Computed values

Sb2Se2Te [No. 166], free-standing 2D crystal, 2L | r2SCAN+D4 (remark: doubtful: the k-points may have missed a band edge, or a crossing of bands) | me* 0.11 mₑ
ordered Na0.5Li0.5Ta0.5Nb0.5O3 [No. 146] | RPBE | me* 1.43 mₑ
LaOI (lanthanum oxide iodide) [No. 129], free-standing 2D crystal, 2L | optB86b-vdW | me* 0.65 mₑ
HfZrP2Cl2 [Pm] | PBE+D3(BJ) | me* 1.00 mₑ